| Formula | Space group | Method | Remark | Result | observed |
|---|---|---|---|---|---|
| RbPbIF2 | Cmcm | DFT-r2SCAN | - | electron mass parallel to the c-axis 0.60 mₑ; conduction-band effective mass along a 0.82 mₑ; electron effective mass along the b axis 1.3 mₑ | - |
| orthorhombic Bi5 K6 Zn1 | Pmmn, #59 | r2SCAN+rVV10 | - | electric field gradient Vzz at Zn 9.21 ×10²¹ V/m²; EFG asymmetry parameter η at the Zn site 0.62; size of the Zn NMR quadrupolar coupling CQ 27.2 MHz; highest NQR transition frequency for Zn 7.65 MHz | - |
| monoclinic Cl6 Fr1 Mo1 | C2/c, #15 | DFT-HSE06 | - | computed minimum direct energy gap 1.28 eV | - |
| cubic Fe4 Mn1 Ti1 | F-43m, #216 | DFT-r2SCAN | - | bulk modulus 155 GPa | - |
| AgCuPtO4 | Imma | r2SCAN+U | - | N_4d(EF) of Ag in states/(eV·Ag atom) 0.35; N_3d(EF) of Cu in states/(eV·Cu atom) 0.12; N_5d(EF) of Pt in states/(eV·Pt atom) 0.40; N_2p(EF) of O in states/(eV·O atom) 0.28 | - |
| tetragonal Ge2 La1 Pd2 | P4/nmm, #129 | DFT-r2SCAN | - | dNN(Pd–Ge) 2.50 angstrom; dNN(La–Ge) 3.31 angstrom | - |
| cubic Pr1 Tl3 | Pm-3m, #221 | DFT-r2SCAN | - | colour parameter L* 87; color coordinate a* -3; CIELAB b* (+ yellow, − blue) 8; metric chroma C*ab 8 | - |
| monoclinic As2 Ge1 S3 Sc6 | C2/m, #12 | DFT-r2SCAN | - | ħω_p 4.19 eV; root-mean-square Fermi velocity 6.72 ×10⁵ m/s; product of electrical resistivity ρ and carrier mean free path λ 19.5 ×10⁻¹⁶ Ω m²; minimum unscreened plasma frequency 4.12 eV; maximum plasma frequency 4.25 eV; resistivity–mean free path product along the best axis 18.8 ×10⁻¹⁶ Ω m² | - |
| tetragonal Mg2 Na1 Rb1 Sb2 | P4mm, #99 | r2SCAN+rVV10 | - | average volume per atom 31 Å³/atom | - |
| triclinic C13H10ClFO3S2 | P-1, #2 | DFT-HSE06 | - | computed band gap 3.4 eV | - |
| rhombohedral As3 La8 Se5 | R-3m, #166 | r2SCAN+rVV10 | - | reflectivity for light of wavelength 450 nm 24 %; reflectivity for light of wavelength 550 nm 20 %; reflectivity for light of wavelength 633 nm 11 %; reflectivity for light of wavelength 650 nm 9 % | - |
| monoclinic Ag2 Au1 Sr2 | C2/m, #12 | DFT-r2SCAN | metallic, and in good metals electrons carry most of the heat | bulk-to-shear modulus ratio 2.29; longitudinal sound velocity 2.92 km s⁻¹; shear wave velocity 1.54 km s⁻¹; average sound speed v_avg 1.72 km s⁻¹; Debye temperature 169 K; lower limit of lattice thermal conductivity 0.36 W m⁻¹ K⁻¹ | - |
| rhombohedral O12 Pt1 Te3 Tl2 | R-3m, #166 | DFT-r2SCAN | - | formation energy -1.0 eV atom⁻¹ | - |
| triclinic C15H11IO4 | P-1, #2 | r2SCAN+rVV10 shifted to the HSE06 gap | - | direct optical absorption onset E_onset at 1 μm⁻¹ 3.70 eV; computed optical absorption onset relative to Eg 0.03 eV; direct optical absorption onset E_onset at 10 μm⁻¹ 3.93 eV; linear absorption coefficient (direct transitions, 589 nm) 0.00 per μm; ideal solar conversion efficiency of a 0.5 micron thick PV cell without phonon-assisted absorption 0.6 % | - |
| monoclinic Cs2 Li1 Pa1 Se4 | P2/m, #10 | r2SCAN+rVV10 | - | electric field gradient Vzz at Li 0.022 ×10²¹ V/m²; EFG asymmetry parameter η at the Li site 0.51; size of the Li NMR quadrupolar coupling CQ 0.021 MHz; highest NQR transition frequency for Li 0.011 MHz; electric field gradient Vzz at Pa -24.7 ×10²¹ V/m²; EFG asymmetry parameter η at the Pa site 0.99 | - |
| tetragonal Hf1 Rh2 Y1 | P4/mmm, #123 | DFT-r2SCAN | - | elastic stiffness C11 190 GPa; elastic stiffness C12 125 GPa; elastic stiffness C13 117 GPa; elastic stiffness C33 199 GPa; elastic stiffness C44 43.1 GPa; elastic stiffness C66 44.7 GPa | - |
| Ti2TaAl | P4/mmm | DFT-r2SCAN | - | dNN(Ti–Ta) 2.79 angstrom; dNN(Ti–Al) 2.82 angstrom | - |
| hexagonal Al5 Ru1 | P-62m, #189 | DFT-r2SCAN | - | colour parameter L* 82; color coordinate a* -1; CIELAB b* (+ yellow, − blue) -2; metric chroma C*ab 3 | - |
| RbLiTeO3·2H2O | P1 | DFT-r2SCAN | - | dNN(H–O) 0.99 angstrom; dNN(Te–O) 1.86 angstrom; dNN(Li–O) 1.93 angstrom; dNN(Rb–O) 2.90 angstrom | - |
| triclinic Be1 K4 O3 | P-1, #2 | DFT-HSE06 | - | computed minimum direct energy gap 3.52 eV; computed band gap with SOC 3.49 eV | - |
| Ba2Ag4AuZn3 | P-4m2 | DFT-r2SCAN | - | hyperbolic bandwidth 0.00 eV; absorptive part ε2 of the interband dielectric function averaged from 800 to 2500 nm 33 | - |
| orthorhombic Bi2 Mo1 O6 | Cmce, #64 | DFT-r2SCAN | - | r2SCAN Eg w/o SOC 0.45 eV | Bi2 Mo1 O6 (Pca21): optical gap = 2.66 eV (powder, diffuse reflectance Tauc plot) |
| tetragonal Au1 Pd1 Ta1 Ti1 | P4mm, #99 | DFT-r2SCAN | - | formation energy -0.4 eV atom⁻¹ | - |
| tetragonal Hf2 Pt1 | I4/mmm, #139 | DFT-r2SCAN | - | ε2 at 3 eV excluding the intraband (Drude) term 16; ε2 at 5 eV excluding the intraband (Drude) term 10 | - |